First-principles data

Formula	Space group	Case	Theory	Remark	Result
ordered Sc0.25Al0.75N	R3m	-	DFT-PBEsol	-	average volume per atom 11.4 Å^3/atom
In2Sc3YN6	Amm2	(001) biaxial strain, ε = -3.6%	DFT-PBEsol	doubtful: two programs disagree under PBEsol	direction-averaged hole mass mh (harmonic mean) 0.499 m₀
PtS2	P-3m1	on the lattice of NiS2	BEEF-vdW	-	bulk modulus B 94 GPa
ordered TiSn0.5Si1.5C3	P1	-	DFT (r2SCAN)	-	calculated bandgap 0.15 eV
CaGdIrPt	Amm2	-	MACE-MPA-0 (machine-learned potential)	-	average volume per atom 22.9 Å^3/atom
PtAg3Co3Rh	P-4m2	-	MACE-MPA-0 (machine-learned potential)	-	frequency of the lowest Γ-point optical mode (negative values denote imaginary frequencies) 80.55 cm-1
Al2Cu2AgIr3	Pmmm	-	hybrid DFT (HSE06)	-	bulk modulus B 208 GPa
Zn2IrSc3	I4/mmm	(001) biaxial strain, ε = +2%	vdW-DF-cx	-	average DOS within approximately ±0.4 eV of the Fermi level 0.614 states/eV per atom
CoLuF5	C2/c	-	DFT-PBEsol	-	largest atomic spin magnetic moment 2.684 μ_B
CoGaGe	P4/nmm	+2.4% biaxial strain in the (001) plane, other dimensions held	PBEsol+DMFT	-	largest lasting magnetic moment of any d shell in the paramagnetic regime 0.327 μ_B; largest instantaneous d-shell magnetic moment 1.392 μ_B; mass enhancement m*/m 1.565
Co2HfP2	I4/mmm	-	DFT-PBEsol	-	total magnetic moment per atom 0.18 Bohr magnetons per atom
AlPt2Mg	P4/mmm	+0.5% uniaxial deformation along [001]	MS0	-	average DOS within approximately ±0.2 eV of the Fermi level 0.238 states/eV per atom; average Fermi velocity 8.697 10⁵ m/s; ΔE vs. the undeformed cell 0.211 meV per atom; uniaxial normal stress (compression negative) 0.762 GPa
GaFeZr	P-62m	-	MACE-MPA-0 (machine-learned potential)	-	average volume per atom 15.8 Å^3/atom
Ga4Ni2ScLu	Amm2	-	PBEsol+DMFT	-	calculated bandgap 0.00 eV
Ir3MoTi2Hf2	I-4m2	(001) biaxial strain, ε = -0.5%	DFT-PBEsol	-	calculated bandgap 0.00 eV
ordered In0.625Ga0.375P0.5As0.5	Cm	(010) biaxial strain, ε = +1.5%	DFT (r2SCAN)	-	calculated minimum direct energy gap 0.435 eV
AuNiF6	P3	-	DFT (r2SCAN)	-	density ρ 6.118 g/cc; mean NN distance 1.945 Å; cell length a 4.993 Å; c 13.94 Å
C2H10N2OSe3W	P21/c	-	rVV10	-	calculated bandgap 1.87 eV
ZrTiO4	I41md	at 9 GPa	revTPSS	-	effective mass of electrons 1.12 m₀
Sn4HfS4Se6	P3m1	(0001) biaxial strain, ε = -1%	r2SCAN+D3(BJ)	-	cell length a 3.710 Å; c 30.76 Å; density ρ 5.686 g/cc; mean NN distance 2.629 Å; shortest bond length from Se to its first coordination sphere 2.668 Å; maximum distance from Se to its first-shell neighbors 2.680 Å
Ga3Mn2	P-3m1	-	DFT (LDA)	-	ΔEf -0.07 eV per atom
Ga7Ti	Fm-3m	(001) biaxial strain, ε = -1%	DFT (r2SCAN)	-	average DOS within approximately ±0.2 eV of the Fermi level 0.496 states/eV per atom; ΔE vs. the undeformed cell 1.144 meV per atom; average in-plane stress (tensile positive) -0.997 GPa
hexagonal rubidium hexafluoromanganate(IV)	-	FM	LDA+U	-	calculated bandgap 3.57 eV
NbTi2CrN4	C2/m	-	BLYP	-	total magnetic moment per atom 0.12 Bohr magnetons per atom
In5AlN5As	P-6m2	-	r2SCAN+D3(BJ)	-	density ρ 6.199 g/cc; mean NN distance 2.149 Å; cell length a 3.812 Å; c 15.88 Å; avg. NN distance at the In site (3 neighbors) 2.201 Å
PtRhMnTa	Pmmm	uud state	DFT-PBEsol	-	largest atomic spin magnetic moment 2.262 μ_B; average DOS within approximately ±0.4 eV of the Fermi level 0.712 states/eV per atom; degree of spin polarisation around EF -5.87 %
ordered Cd0.25Hg0.75S0.75Se0.25	R3m	-	WC	-	average DOS within approximately ±0.2 eV of the Fermi level 0.415 states/eV per atom
C2H12F6N6Ti	C2/m	at 4 GPa	PET-OMat-S+D3(BJ) (machine-learned potential)	-	frequency of the lowest Γ-point optical mode (negative values denote imaginary frequencies) 78.98 cm-1
PdPbSe2O6	C2/c	lattice fixed to that of BaPdSe2O6	DD-RSH-CAM	-	calculated minimum direct energy gap 5.171 eV
Zn3Au4Ti	I41/amd	-	DFT (r2SCAN)	doubtful: it includes the strain energy of another functional's geometry	total energy with respect to the P4/mmm-ordered phase 16.92 meV per atom
MoLi2K2O4	C2/m	-	DFT-PBEsol	-	avg. NN distance at the K site (5 neighbors) 2.637 Å
Bi3Mg4Rb	P4/mmm	-	DFT (r2SCAN)	-	ΔEf -0.48 eV per atom